| Formula | Case | Method | Remark | Minimum bond distance r_min(O–Al) [Å] | Maximum O–Al bond length [Å] |
|---|---|---|---|---|---|
| amorphous Al2O3 with 7.2 OH per nm² | surface O atom (bonded to 2 Al; 2.2 Å below the adsorbate-free surface's top heavy atom) beside reacted CF2 (turned into CH2F2O (with H2O from the slab, with no bond to the surface)), coverage 0.90 per nm² | r2SCAN+rVV10 | one small patch, and a learned potential made the glass; the surface is metastable, as it has a lower form; other products may be lower | 1.73 | 1.74 |